Simulation summary

Within DFT (PBEsol), the rhombohedral SiGe(11-20) surface (#166) (d_slab = 3.9 Å, hydrogen termination) is found to have a surface energy γ relative to the bulk crystal and gas-phase H2 of 0.248 J/m^2.